First-principles data

compound  case  functional  remark  result
reaction MoO2(acac)2* → MoO2(CH3C(O)CC(CH3)O)(acac)* + H* on Mo(110) precovered with 9.1 NH per nm²  1.75 nm² cell, acac: acetylacetonate  r2SCAN+rVV10//rev-vdW-DF2  the same calculation in rev-vdW-DF2 missed its lab check on clean surfaces' barriers; the layer has a lower arrangement that the search missed; the layer rearranges into a higher form than its reference, and a lower one may exist; any barrier to entering the layer is left out  energy of the transition state relative to the gas-phase reactant -4.68 eV
the reaction CH3CH2I* → C2H5* + I* on Ru(0001) precovered with 1.3 hfac per nm²  1.59 nm² cell, hfac: hexafluoroacetylacetonate  r2SCAN+rVV10//rev-vdW-DF2  the same calculation in rev-vdW-DF2 missed its lab check on clean surfaces' barriers; any barrier to entering the layer is left out; further bonds break past the saddle  energy of the transition state relative to the gas-phase reactant -1.60 eV
reaction Co(Me-amd)2* → Co(CH3NC(CH2)NCH3)(Me-amd)* + H* on Si-terminated CoSi2(111) precovered with 5.4 CH3 per nm²  1.49 nm² cell, Me-amd: N,N'-dimethylacetamidinate  r2SCAN+rVV10//rev-vdW-DF2  the same calculation in rev-vdW-DF2 missed its lab check on clean surfaces' barriers; the surface itself rearranges; may be bound too weakly, as this method favours another spin  energy of the transition state relative to the gas-phase reactant -1.38 eV; energy of the transition state less that on the clean surface, both relative to the gas 2.27 eV
Cl transfer to the surface (AlCl3* → AlCl2* + Cl*) on the Al-terminated Al3Ti(110) slab with a preadsorbed F layer of 15.0 atoms nm⁻²  surface cell area 1.4 nm²  optB88-vdW//rev-vdW-DF2  the same calculation in rev-vdW-DF2 missed its lab check on clean surfaces' barriers; the saddle has no imaginary mode on a rigid slab; the surface itself rearranges; counts from the reactant's rearranged layer; may include a further rebuilding of the surface; any barrier to entering the layer is left out  energy of the transition state relative to the gas-phase reactant -0.74 eV
the reaction Si2H6* → SiH3SiH2* + H* on Si-terminated C54-TiSi2(111) precovered with 15.4 F per nm²  1.36 nm² cell  rev-vdW-DF2  this method missed its lab check on clean surfaces' barriers; the layer has a lower arrangement that the search missed; the surface itself rearranges; counts from the reactant's rearranged layer; the top may be too high, as its layer is in a higher form than the reactant's; may include a further rebuilding of the surface  energy of the transition state relative to the gas-phase reactant 1.27 eV
the reaction Co(acac)3* → Co(acac)2* + acac* on Co/Si-terminated CoSi(100) precovered with 14.1 Si per nm²  1.56 nm² cell, acac: acetylacetonate  optB88-vdW//rev-vdW-DF2  the same calculation in rev-vdW-DF2 missed its lab check on clean surfaces' barriers  energy of the transition state relative to the gas-phase reactant -1.02 eV
dissociation of adsorbed SiH2Cl2 into adsorbed SiHCl2 and adsorbed H on the Si-terminated (011) surface of PtSi (b < a < c setting) precovered with 17.7 Pt per nm²  surface cell area 1.58 nm²  RPBE//rev-vdW-DF2  -  energy of the transition state relative to the gas-phase reactant 0.33 eV
reaction AlH(CH3)2* → AlH(CH3)* + CH3* on Al/Ni-terminated NiAl(110) precovered with 2.4 dmap per nm²  1.64 nm² cell, dmap: 1-dimethylamino-2-propoxide  r2SCAN+rVV10//rev-vdW-DF2  the same calculation in rev-vdW-DF2 missed its lab check on clean surfaces' barriers; the layer has a lower arrangement that the search missed; any barrier to entering the layer is left out  energy of the transition state relative to the gas-phase reactant -1.19 eV
the reaction Rh(acac)(cod)* → Rh(cod)* + acac* on Rh(111) precovered with 5.7 CO per nm²  1.57 nm² cell, acac: acetylacetonate, cod: 1,5-cyclooctadiene  RPBE//rev-vdW-DF2  DFT didn't follow the whole path  energy of the transition state relative to the gas-phase reactant 1.38 eV
H transfer to the surface (Si3H8* → SiH3SiHSiH3* + H*) on the Si-terminated Mo3Si(110) slab with a preadsorbed O layer of 17.0 atoms nm⁻²  surface cell area 1.35 nm²  RPBE//rev-vdW-DF2  the layer has a lower arrangement that the search missed; the saddle has no imaginary mode on a rigid slab; the surface itself rearranges; counts from the reactant's rearranged layer; the top may be too high, as its layer is in a higher form than the reactant's; the search may have missed a lower arrangement of the layer; may include a further rebuilding of the surface  energy of the transition state relative to the gas-phase reactant 2.15 eV
reaction SiH3CH3* → CH3* + SiH3* on Si-terminated NbSi2(10-12) precovered with 7.8 CH3 per nm²  surface cell area 1.53 nm²  optB88-vdW//rev-vdW-DF2  the same calculation in rev-vdW-DF2 missed its lab check on clean surfaces' barriers; the barrier may be far too high, as the path may not begin at the reactant's lowest pose; the surface itself rearranges; the layer rearranges into a higher form than its reference, and a lower one may exist; may include a further rebuilding of the surface; only an estimate, as no saddle converged  energy of the transition state relative to the gas-phase reactant 1.44 eV
the reaction N2H4* → 2 NH2* on Ir(111) precovered with 1.9 acac per nm²  1.61 nm² cell, acac: acetylacetonate  r2SCAN+rVV10//rev-vdW-DF2  the same calculation in rev-vdW-DF2 missed its lab check on clean surfaces' barriers; any barrier to entering the layer is left out  energy of the transition state relative to the gas-phase reactant -1.55 eV
reaction Ni(iPr-amd)2* → Ni(iPr-amd)* + iPr-amd* on Ni/Si-terminated NiSi(111) precovered with 1.3 N(CH3)2 per nm²  1.54 nm² cell, iPr-amd: N,N'-diisopropylacetamidinate  RPBE//rev-vdW-DF2  the surface itself rearranges; the layer rearranges into a higher form than its reference, and a lower one may exist; DFT didn't follow the whole path  energy of the transition state relative to the gas-phase reactant 1.86 eV
the reaction SiH2Cl2* → SiHCl2* + H* on Si-terminated tetragonal WSi2(112) precovered with 14.5 O per nm²  1.24 nm² cell  RPBE//rev-vdW-DF2  the layer has a lower arrangement that the search missed; the barrier may be too high, as the path starts above the reactants' lowest state; the surface itself rearranges; the layer rearranges into a higher form than its reference, and a lower one may exist; may include a further rebuilding of the surface  energy of the transition state relative to the gas-phase reactant 3.15 eV; energy of the transition state less that on the clean surface, both relative to the gas 2.66 eV
Cl transfer to the surface (SiHCl3* → SiHCl2* + Cl*) on the Si-terminated TaSi2(10-12) slab with a preadsorbed I layer of 6.5 atoms nm⁻²  surface cell area 1.53 nm²  optB88-vdW//rev-vdW-DF2  the same calculation in rev-vdW-DF2 missed its lab check on clean surfaces' barriers; the surface itself rearranges; the layer rearranges into a higher form than its reference, and a lower one may exist; the search may have missed a lower arrangement of the layer  energy of the transition state relative to the gas-phase reactant 2.49 eV
reaction SiBrI3* → SiI3* + Br* on Si-terminated ZrSi2(021) (axes c < a < b)  -  r2SCAN+rVV10//rev-vdW-DF2  the same calculation in rev-vdW-DF2 missed its lab check; the surface itself rearranges; only an estimate, as no saddle converged  energy of the transition state relative to the gas-phase reactant -0.56 eV